DFT results

We ran r²SCAN on orthorhombic HfTiS4 (space group Imma, #74) (remark: doubtful: the cell and its end members may not have kept one structure) and found that its energy relative to the composition-weighted average of TiS2 and HfS2 in their Fd-3m forms is 10.77 meV per atom.